Calculated properties

Compound	Symmetry	Case	Functional	Remark	Result
Ba-Ga-Cd compound Ba5Ga5Cd	P-6m2	-	PET-OMAD-S (machine-learned potential)	-	lowest optical phonon at the zone centre (negative if imaginary) 37.27 cm⁻¹
C10H6F2N4	P-1	-	DD-PBE0	-	calculated smallest direct gap 3.898 eV
Ir-Sn compound Ir7Sn	Fm-3m	-	vdW-DF-cx	doubtful: it includes the strain energy of another functional's geometry	formation energy 0.02 eV per atom
C6H16CoN10O8	P-1	+2.4% biaxial strain in the (001) plane	optPBE-vdW	-	largest spin moment on one atom 2.641 μB
Ba-Cu-Bi compound BaCu2Bi4	Cmmm	-1.6% biaxial strain in the (010) plane	rev-vdW-DF2	-	calculated band gap 0.00 eV
W3NbSe6Te2	P-6m2	-	mBEEF	-	calculated band gap 0.00 eV
PdPt3Se8	R-3	+0.8% biaxial strain in the (0001) plane	r²SCAN	-	volume 19.9 Å³ per atom
inverse Heusler Fe2CoSi	F-43m	+3% biaxial strain in the (001) plane, other dimensions held	GAM	-	density of states within about 0.2 eV of the Fermi level 0.768 states/eV per atom; mean Fermi velocity 3.440 10⁵ m/s; spin polarisation near the Fermi level -48.41 %; largest spin moment on one atom 2.850 μB; energy relative to the unstrained cell 24.58 meV/atom; mean in-plane stress, positive in tension 11.88 GPa
Y3AsOS2	C2/m	-	r²SCAN	-	density 4.635 g/cm³; mean distance to the nearest neighbour 2.551 Å; lattice constant a 19.14 Å; lattice constant b 3.912 Å; lattice constant c 8.339 Å; β of the conventional cell 104.5 °
aluminum gallium telluride (Al2GaTe3)	C2/m	-	r2SCAN+D3(BJ)	-	hole mass (harmonic mean over directions) 0.551 m_e
iron aluminum germanide (FeAl6Ge2)	P-62m	-	HSE	without LO-TO splitting	highest zone-center phonon 338 cm⁻¹
iron boride (Fe3B)	I-42m	+3% biaxial strain in the (001) plane, other dimensions held	GGA-PBEsol	-	mean distance to the nearest neighbour 2.149 Å; shortest distance from B to its first shell of neighbours 2.135 Å; longest distance from B to its first shell of neighbours 2.187 Å
PbZn2O3	Immm	-	DFT-LDA	-	electron effective mass 0.96 electron masses
Sr2AuO2I	R-3m	-	r²SCAN	without LO-TO splitting	highest zone-center phonon 591 cm⁻¹
PbZnSeTe	P3m1	-	SevenNet-l3i5 (machine-learned potential)	without LO-TO splitting	highest zone-center phonon 180 cm⁻¹
Fe5Ni6Si	C2/m	-	GGA-PBEsol	-	formation energy -0.16 eV per atom